Calculated properties

| Formula | Case | Theory | Remark | Result |
|---|---|---|---|---|
| AB-type thermal ALD process (A = TiF<sub>4</sub>, B = Al(CH<sub>3</sub>CH(CH<sub>2</sub>)CH<sub>3</sub>)3) for Al<sub>3</sub>Ti on Al-terminated Al<sub>3</sub>Ti(110) | doses: 10 Pa for 2 s then 100 Pa for 10 s, with 5 s purges | a mean-field microkinetic model on r²SCAN+rVV10//rev-vdW-DF2 (worse than guessing on published processes) | this model missed its lab check; no growth of Al3Ti, with solid TiC favoured; that may be false, as this functional puts deposition too far uphill; not yet steady | net Al deposition per ALD cycle at 100 °C 0.039 atoms/nm²; net Ti deposition per ALD cycle at 100 °C 0.045 atoms/nm² |
| thermal ALD of CoAl on Al/Co-terminated CoAl(110) from CoCp(CO)2, then AlH3(N(CH3)3) | doses: 10 Pa for 2 s then 100 Pa for 10 s, with 5 s purges | a mean-field microkinetic model on rev-vdW-DF2 (worse than guessing on published processes) | this model missed its lab check; the model has no sink for the precursor's carbon, so any that stays limits growth; the cycles deposit an excess of the co-reactant's metal, with solid Al2O3 favoured; the co-reactant alone keeps depositing its own metal | net Al deposition per ALD cycle at 100 °C 1.1e+06 atoms/nm²; net Co deposition per ALD cycle at 100 °C 0.011 atoms/nm² |
| thermal ALD of RuAl on Al-terminated RuAl(100) from Ru(dmbd)(CO)3, then Al(CH3)2Cl, then H2 | doses: 10 Pa for 2 s then 100 Pa for 10 s then 100 Pa for 10 s, with 5 s purges, dmbd: 2,3-dimethylbutadiene | a mean-field microkinetic model on r²SCAN+rVV10//rev-vdW-DF2 (worse than guessing on published processes) | this model missed its lab check; growth from the precursor alone may be false; the model has no sink for the precursor's carbon, so any that stays limits growth; the cycles deposit an excess of the co-reactant's metal, with solid Al2O3 favoured; the co-reactant alone keeps depositing its own metal | net Al deposition per ALD cycle at 300 °C 1.2 atoms/nm²; net Ru deposition per ALD cycle at 300 °C 0.00 atoms/nm²; net Al deposition per ALD cycle at 400 °C 98 atoms/nm²; net Ru deposition per ALD cycle at 400 °C 0.00 atoms/nm² |
| thermal ALD of TiAl on Al-terminated γ-TiAl(110) from TiCpCl3, then AlH(CH3)2 | doses: 10 Pa for 2 s then 100 Pa for 10 s, with 5 s purges | a mean-field microkinetic model on RPBE//rev-vdW-DF2 (worse than guessing on published processes) | this model missed its lab check; the model has no sink for the precursor's carbon, so any that stays limits growth; no growth of TiAl, with solid TiC favoured; that may be false, as this functional puts deposition too far uphill | net Al deposition per ALD cycle at 100 °C 0.00 atoms/nm²; net Ti deposition per ALD cycle at 100 °C 0.00 atoms/nm² |
| thermal ALD of Al3Sc on Al/Sc-terminated Al3Sc(111) from ScCp3, then AlH(CH3)2 | doses: 10 Pa for 2 s then 100 Pa for 10 s, with 5 s purges | a mean-field microkinetic model on r²SCAN+rVV10//rev-vdW-DF2 (worse than guessing on published processes) | this model missed its lab check; the precursor already loosens a ligand as it lands; the model has no sink for the precursor's carbon, so any that stays limits growth; the cycles deposit an excess of the co-reactant's metal, with solid C favoured; the co-reactant alone keeps depositing its own metal | net Al deposition per ALD cycle at 200 °C 20 atoms/nm²; net Sc deposition per ALD cycle at 200 °C 0.00 atoms/nm²; net Al deposition per ALD cycle at 300 °C 4100 atoms/nm²; net Sc deposition per ALD cycle at 300 °C 0.00 atoms/nm²; net Al deposition per ALD cycle at 400 °C 220000 atoms/nm²; net Sc deposition per ALD cycle at 400 °C 0.00 atoms/nm² |
| thermal ALD recipe for RhAl on RhAl(110) (Al/Rh termination, pulse 1: Rh(acac)(CO)<sub>2</sub>, pulse 2: AlI<sub>3</sub>, pulse 3: H<sub>2</sub>) | doses: 10 Pa for 2 s then 100 Pa for 10 s then 100 Pa for 10 s, with 5 s purges, acac: acetylacetonate | a mean-field microkinetic model on rev-vdW-DF2 (worse than guessing on published processes) | this model missed its lab check; the model has no sink for the precursor's carbon, so any that stays limits growth; saturation is unsure, as dense layers rebuild the surface; by-products leave only because the model's crowding weakens their binding; self-limited growth, with solid Al2O3 favoured | net Al deposition per ALD cycle at 200 °C 1.6 atoms/nm²; net Rh deposition per ALD cycle at 200 °C 1.6 atoms/nm²; net Al deposition per ALD cycle at 300 °C 3.1 atoms/nm²; net Rh deposition per ALD cycle at 300 °C 3.1 atoms/nm²; net Al deposition per ALD cycle at 400 °C 5.6 atoms/nm²; net Rh deposition per ALD cycle at 400 °C 5.6 atoms/nm² |
| Ta(N(CH<sub>3</sub>)<sub>2</sub>)5/Al(CH<sub>3</sub>)<sub>3</sub> thermal ALD of Al<sub>3</sub>Ta on Al-terminated Al<sub>3</sub>Ta(110) | doses: 10 Pa for 2 s then 100 Pa for 10 s, with 5 s purges | a mean-field microkinetic model on optB88-vdW//rev-vdW-DF2 (worse than guessing on published processes) | this model missed its lab check; the model has no sink for the precursor's carbon, so any that stays limits growth; saturation is unsure, as dense layers rebuild the surface; no growth of Al3Ta, with solid AlN favoured; that may be false, as this functional puts deposition too far uphill | net Al deposition per ALD cycle at 100 °C 0.00 atoms/nm²; net Ta deposition per ALD cycle at 100 °C 0.00 atoms/nm² |